First-principles data

Calculations on AgCuO in Cmcm with HSEsol (remark: doubtful: the cell and its end members may not have kept one structure) yield an energy of mixing from Cu2O and Ag2O in the Cmcm structure of -67.36 meV/atom.